MACE-MPA-0 (machine-learned potential) run on RbNa5As2 [P3m1] finished: Voigt–Reuss–Hill shear modulus = 9.71 GPa, Young's modulus (Voigt–Reuss–Hill average) = 23.82 GPa, elastic stiffness constant C11 = 41.63 GPa, elastic stiffness constant C12 = 15.97 GPa, elastic stiffness constant C13 = 7.49 GPa, elastic stiffness constant C33 = 12.47 GPa
MACE-MPA-0 (machine-learned potential) run on HfGaS2 [R-3m] finished: Voigt–Reuss–Hill shear modulus = 14.74 GPa, Young's modulus (Voigt–Reuss–Hill average) = 35.87 GPa, elastic stiffness constant C11 = 85.98 GPa, elastic stiffness constant C12 = 28.27 GPa, elastic stiffness constant C13 = -0.30 GPa, elastic stiffness constant C33 = 20.02 GPa
PET-OMat-S (machine-learned potential) run on HfTi2Ni4Sb4 [Ama2] finished: Voigt–Reuss–Hill shear modulus = 55.10 GPa, Young's modulus (Voigt–Reuss–Hill average) = 141.0 GPa, Poisson's ratio ν_H in the Hill approximation = 0.279, longitudinal sound velocity v_l (polycrystalline) = 4.780 km/s, transverse wave speed c_T in a polycrystalline solid = 2.646 km/s, Θ_D (elastic) = 328.3 K
PET-MAD-S 1.6 (machine-learned potential) run on Li2ZnSiS4 [I-4] finished: Voigt–Reuss–Hill shear modulus = 22.70 GPa, Young's modulus (Voigt–Reuss–Hill average) = 58.65 GPa, elastic stiffness constant C11 = 66.84 GPa, elastic stiffness constant C12 = 30.85 GPa, elastic stiffness constant C13 = 40.59 GPa, elastic stiffness constant C33 = 65.51 GPa
PET-MAD-S 1.6 (machine-learned potential) run on Li2Se2SbPS2 [Pm] finished: Voigt–Reuss–Hill shear modulus = 17.55 GPa, Young's modulus (Voigt–Reuss–Hill average) = 43.73 GPa, Poisson's ratio ν_H in the Hill approximation = 0.246, longitudinal sound velocity v_l (polycrystalline) = 3.746 km/s, transverse wave speed c_T in a polycrystalline solid = 2.175 km/s, Θ_D (elastic) = 257.4 K
r2SCAN+D3(BJ) run on CdTe [Pnma] finished: Voigt–Reuss–Hill shear modulus = 10.01 GPa, Young's modulus (Voigt–Reuss–Hill average) = 25.38 GPa, Poisson's ratio ν_H in the Hill approximation = 0.268, longitudinal sound velocity v_l (polycrystalline) = 2.302 km/s, transverse wave speed c_T in a polycrystalline solid = 1.296 km/s; vs observed: CdTe (F-43m): shear modulus = 14.2 GPa, Young's modulus = 36.5 GPa (polycrystal, 298 K, hot-pressed Irtran), Poisson's ratio = 0.4; CdTe (zincblende, F-43m): longitudinal speed of sound = 3.35 km/s, transverse speed of sound = 1.7 km/s (300 K)
MACE-MPA-0 (machine-learned potential) run on TiMoCo6 [P-6m2] finished: Voigt–Reuss–Hill shear modulus = 90.21 GPa, Young's modulus (Voigt–Reuss–Hill average) = 234.8 GPa, elastic stiffness constant C11 = 342.2 GPa, elastic stiffness constant C12 = 139.6 GPa, elastic stiffness constant C13 = 115.0 GPa, elastic stiffness constant C33 = 348.5 GPa
PET-OMat-S (machine-learned potential) run on RbB3S5 [P1] finished: Voigt–Reuss–Hill shear modulus = 9.07 GPa, Young's modulus (Voigt–Reuss–Hill average) = 23.66 GPa, Poisson's ratio ν_H in the Hill approximation = 0.305, longitudinal sound velocity v_l (polycrystalline) = 3.818 km/s, transverse wave speed c_T in a polycrystalline solid = 2.022 km/s, Θ_D (elastic) = 236.1 K
SevenNet-0 (machine-learned potential) run on CaMg [Pm-3m] finished: Voigt–Reuss–Hill shear modulus = 9.89 GPa, Young's modulus (Voigt–Reuss–Hill average) = 26.01 GPa, elastic stiffness constant C11 = 30.75 GPa, elastic stiffness constant C12 = 19.83 GPa, elastic stiffness constant C44 = 14.71 GPa, Poisson's ratio ν_H in the Hill approximation = 0.315
PET-OMat-S (machine-learned potential) run on CoCu7 [Fm-3m] (remark: not the ground state) finished: Voigt–Reuss–Hill shear modulus = 52.74 GPa, Young's modulus (Voigt–Reuss–Hill average) = 141.3 GPa, elastic stiffness constant C11 = 182.5 GPa, elastic stiffness constant C12 = 129.2 GPa, elastic stiffness constant C44 = 83.09 GPa, Poisson's ratio ν_H in the Hill approximation = 0.340
PET-OMat-S (machine-learned potential) run on Cr3FeCo4 [P2/m] finished: Voigt–Reuss–Hill shear modulus = 120.8 GPa, Young's modulus (Voigt–Reuss–Hill average) = 301.7 GPa, maximum phonon frequency at Γ (simulation cell) = 315.5 cm^-1, total energy with respect to the Fmm2-ordered phase = 5.365 meV per atom, Poisson's ratio ν_H in the Hill approximation = 0.249, longitudinal sound velocity v_l (polycrystalline) = 6.435 km/s
PET-OMat-S (machine-learned potential) run on MgMn3Te4 [P-43m] (remark: not the ground state) finished: Voigt–Reuss–Hill shear modulus = 11.54 GPa, Young's modulus (Voigt–Reuss–Hill average) = 31.48 GPa, elastic stiffness constant C11 = 47.54 GPa, elastic stiffness constant C12 = 33.86 GPa, elastic stiffness constant C44 = 16.39 GPa, Poisson's ratio ν_H in the Hill approximation = 0.363
LDA run on Ta2Pt2AlIn [P-4m2] finished: Voigt–Reuss–Hill shear modulus = 80.44 GPa, Young's modulus (Voigt–Reuss–Hill average) = 211.8 GPa, elastic stiffness constant C11 = 308.3 GPa, elastic stiffness constant C12 = 119.1 GPa, elastic stiffness constant C13 = 150.1 GPa
PET-OMat-S (machine-learned potential) run on AuAg2Se2 [C2/m] (remark: doubtful: it relaxed to a cell whose proportions differ from the given one's by over 8%) finished: Voigt–Reuss–Hill shear modulus = 5.55 GPa, Young's modulus (Voigt–Reuss–Hill average) = 14.57 GPa, Poisson's ratio ν_H in the Hill approximation = 0.313, longitudinal sound velocity v_l (polycrystalline) = 1.690 km/s, transverse wave speed c_T in a polycrystalline solid = 0.882 km/s, Θ_D (elastic) = 98.48 K
PET-OMat-S (machine-learned potential) run on Mg3La3Pt2Li [P-62m] finished: Voigt–Reuss–Hill shear modulus = 20.13 GPa, Young's modulus (Voigt–Reuss–Hill average) = 53.53 GPa, elastic stiffness constant C11 = 74.46 GPa, elastic stiffness constant C12 = 35.07 GPa, elastic stiffness constant C13 = 45.64 GPa, elastic stiffness constant C33 = 70.99 GPa
MACE-MPA-0 (machine-learned potential) run on Sn6Se5 [C2/m] finished: Voigt–Reuss–Hill shear modulus = 12.49 GPa, Young's modulus (Voigt–Reuss–Hill average) = 32.69 GPa, Poisson's ratio ν_H in the Hill approximation = 0.309, longitudinal sound velocity v_l (polycrystalline) = 2.759 km/s, transverse wave speed c_T in a polycrystalline solid = 1.450 km/s, Θ_D (elastic) = 158.7 K
PET-MAD-S 1.6 (machine-learned potential) run on Mg4Au3Ge [R-3m] finished: Voigt–Reuss–Hill shear modulus = 16.97 GPa, Young's modulus (Voigt–Reuss–Hill average) = 47.25 GPa, elastic stiffness constant C11 = 116.0 GPa, elastic stiffness constant C12 = 59.04 GPa, elastic stiffness constant C13 = 45.37 GPa, elastic stiffness constant C33 = 124.5 GPa
PET-OMAD-S (machine-learned potential) run on CaGeTe2 [Fd-3m] finished: Voigt–Reuss–Hill shear modulus = 27.78 GPa, Young's modulus (Voigt–Reuss–Hill average) = 68.42 GPa, maximum phonon frequency at Γ (simulation cell) = 201.8 cm^-1, total energy with respect to the R-3m-ordered phase = -0.391 meV per atom, Poisson's ratio ν_H in the Hill approximation = 0.232, longitudinal sound velocity v_l (polycrystalline) = 3.878 km/s
PET-OMat-S (machine-learned potential) run on Sc4Bi2PSe [P4/mmm] finished: Voigt–Reuss–Hill shear modulus = 38.31 GPa, Young's modulus (Voigt–Reuss–Hill average) = 97.10 GPa, elastic stiffness constant C11 = 160.6 GPa, elastic stiffness constant C12 = 24.06 GPa, elastic stiffness constant C13 = 23.62 GPa, elastic stiffness constant C33 = 162.7 GPa
PET-OMat-S (machine-learned potential) run on CeSc2In3 [P4/mmm] finished: Voigt–Reuss–Hill shear modulus = 31.24 GPa, Young's modulus (Voigt–Reuss–Hill average) = 79.64 GPa, elastic stiffness constant C11 = 76.46 GPa, elastic stiffness constant C12 = 39.35 GPa, elastic stiffness constant C13 = 55.10 GPa, elastic stiffness constant C33 = 88.33 GPa
PET-OMat-S (machine-learned potential) run on Mg3Sb2O8 [Cmce] finished: Voigt–Reuss–Hill shear modulus = 56.37 GPa, Young's modulus (Voigt–Reuss–Hill average) = 141.1 GPa, Poisson's ratio ν_H in the Hill approximation = 0.252, longitudinal sound velocity v_l (polycrystalline) = 6.098 km/s, transverse wave speed c_T in a polycrystalline solid = 3.512 km/s, Θ_D (elastic) = 501.3 K
PBEsol run on InAl5As4Sb2 [P3m1] finished: Voigt–Reuss–Hill shear modulus = 29.00 GPa, Young's modulus (Voigt–Reuss–Hill average) = 75.00 GPa, elastic stiffness constant C11 = 99.84 GPa, elastic stiffness constant C12 = 43.21 GPa, elastic stiffness constant C13 = 33.57 GPa, elastic stiffness constant C33 = 123.5 GPa
SevenNet-l3i5 (machine-learned potential) run on La2PtP2 [P6_3/mmc] finished: Voigt–Reuss–Hill shear modulus = 27.20 GPa, Young's modulus (Voigt–Reuss–Hill average) = 74.21 GPa, elastic stiffness constant C11 = 135.5 GPa, elastic stiffness constant C12 = 95.17 GPa, elastic stiffness constant C13 = 66.43 GPa, elastic stiffness constant C33 = 108.4 GPa
PET-OMAD-S (machine-learned potential) run on Ba4Mg3Zn [P4/mmm] finished: Voigt–Reuss–Hill shear modulus = 10.75 GPa, Young's modulus (Voigt–Reuss–Hill average) = 26.85 GPa, elastic stiffness constant C11 = 25.78 GPa, elastic stiffness constant C12 = 12.35 GPa, elastic stiffness constant C13 = 14.40 GPa, elastic stiffness constant C33 = 26.49 GPa